Calculated properties

Compound	Space group	Case	Functional	Remark	E_form [eV]
MgAu3Cu	C2/c	neutral Au-on-Mg antisite, 30-atom cell, from the pure elements	r2SCAN+SOC	doubtful: it includes the strain energy of another functional's geometry	1.34